Simulation summary

BaN3Cl (P21/m); PBEsol; calculated largest eigenvalue gap in the neighborhood of the Fermi level: 4.047 eV; calculated gap between the highest occupied and lowest unoccupied levels: 4.047 eV